Simulation summary

## Os3RhSi4 (space group R3)
r2SCAN meta-GGA results
remark: the magnetic order is undecided
net spin moment: 0.10 μB/atom

## KBS₂O₈ (space group #81)
r2SCAN meta-GGA results
net spin moment: 0.00 μB/atom

## Gd₃B₂N₄ (space group #71)
r2SCAN meta-GGA results
net spin moment: 0.00 μB/atom

## fresnoite-type VBa₂Si₂O₈
r2SCAN+U results
remark: the magnetic order is undecided
net spin moment: 0.00 μB/atom

## Ni₇Mn₂Ca₃ (space group #160)
r2SCAN meta-GGA results
net spin moment: 0.84 μB/atom

## IrRhMn₆N (space group #47)
r2SCAN meta-GGA results
remark: the magnetic order is undecided
net spin moment: 0.00 μB/atom

## Ba2FeOsO6 (space group Fm-3m)
r2SCAN+U results
net spin moment: 0.00 μB/atom

## AlLi₂KF₆ (space group #176)
r2SCAN meta-GGA results
net spin moment: 0.00 μB/atom

## Pb₂C₂O₄Cl₂ (space group #12)
r2SCAN+rVV10 results
net spin moment: 0.00 μB/atom

## sodium uranate(V) (space group #204)
r2SCAN meta-GGA results
net spin moment: 0.00 μB/atom

## MnFeSiO4 (space group Imma)
r2SCAN+U results
net spin moment: 0.00 μB/atom

## GaPtIrMg (space group #216)
DFT (PBE) results
net spin moment: 0.00 μB/atom

## Zr₄SiTe₂ (space group #140)
DFT (PBE) results
net spin moment: 0.00 μB/atom

## Rh₂KPS (space group #62)
r2SCAN+rVV10 results
net spin moment: 0.00 μB/atom

## Ir₃RhCo₂Fe₂ (space group #99)
r2SCAN meta-GGA results
remark: the magnetic order is undecided
net spin moment: 1.33 μB/atom

## Cs2CaMgBi2 (space group Pccm)
r2SCAN+rVV10 results
net spin moment: 0.00 μB/atom

## Al₃CoGd₂ (space group #194)
r2SCAN meta-GGA results
net spin moment: 2.37 μB/atom

## AuBiBr₆ (space group #2)
r2SCAN+rVV10 results
net spin moment: 0.00 μB/atom

## FeIr2 (space group Immm)
r2SCAN meta-GGA results
net spin moment: 0.87 μB/atom

## FeAgF₅ (space group #15)
r2SCAN+U results
net spin moment: 0.00 μB/atom

## Cu₃AcTe₃ (space group #148)
r2SCAN meta-GGA results
net spin moment: 0.00 μB/atom

## CrV₃ (space group #225)
DFT (PBE) results
net spin moment: 0.00 μB/atom

## Se₃I₂Br₂ (space group #2)
r2SCAN+rVV10 results
net spin moment: 0.00 μB/atom

## Tm2TeS2 (space group Immm)
DFT (PBEsol) results
remark: 4f moments left out
net spin moment: 0.00 μB/atom

## LiCuMn2O8(O2) (space group P1)
DFT (PBE) results
net spin moment: 0.14 μB/atom

## rock-salt gadolinium monotelluride
DFT (PBE) results
net spin moment: 0.00 μB/atom

## BaSr2Zn3Sn3 (space group P-6m2)
r2SCAN meta-GGA results
net spin moment: 0.00 μB/atom

## Ti₃In₂TeO₁₂ (space group #35)
r2SCAN meta-GGA results
net spin moment: 0.00 μB/atom

## Fe₇Ta₆ μ phase
r2SCAN meta-GGA results
net spin moment: 0.00 μB/atom

## Fe₂Sr₃TeO₉ (space group #165)
r2SCAN meta-GGA results
net spin moment: 0.00 μB/atom

## Bi₅Y₃Se₁₂ (space group #8)
r2SCAN+rVV10 results
net spin moment: 0.00 μB/atom

## GaCuCaP₂ (space group #156)
r2SCAN+rVV10 results
net spin moment: 0.00 μB/atom